DFT results

crystal, space group, case, theory, result
Cd4As2S, P3m1, "-3% biaxial strain in the (0001) plane, other dimensions held", PBE, DOS within ~0.2 eV of E_F 0.098 states/eV per atom; strain energy per atom 17.33 meV/atom; mean biaxial stress (tension positive) -3.268 GPa
TiNbN2, P4/mmm, -0.8% biaxial strain in the (001) plane, optB86b-vdW, DOS within ~0.2 eV of E_F 0.467 states/eV per atom; average band velocity magnitude at E_F 7.707 10⁵ m/s; strain energy per atom 3.165 meV/atom; mean biaxial stress (tension positive) -5.848 GPa